compound, symmetry, functional, Nb2Sn3S7Se3–Ta2Sn3S7Se3 mixing energy (Cm endmembers as reference) [meV atom⁻¹]
TaNbSn3S7Se3, Cm, r2SCAN+D3(BJ), -1.209